First-principles data

With AK13, we obtain for C4H5N2O3P (P2_1/c, #14) (pressurized to 2 GPa) (remark: doubtful) a harmonic mean of the directional hole effective masses of 4.699 m₀.
With BEEF-vdW, we obtain for MgPb4SSe4 (I4/m) (at 6 GPa) a harmonic mean of the directional hole effective masses of 0.202 m₀.
With DFT (LDA), we obtain for C5H3I2N (Fmm2) (at 1 GPa) a harmonic mean of the directional hole effective masses of 0.788 m₀.
Calculations on InAgSe2 (P4_2/m, #84) (ε_[100] = -0.5%, uniaxial) with LAK yield a harmonic mean of the directional hole effective masses of 1.071 m₀.